DFT results

Task: estimate the HSEsol result for HgCd4STe4 (R3m).
Answer: m$_e$* 0.08 m₀

Q: What does DFT (PBEsol) give for tetragonal ScGe$_2$NbO$_8$ (#119)?
A: The static refractive index n(0) averaged over directions is 2.253 and the double refraction (n$_e$ − n$_o$) is 0.131.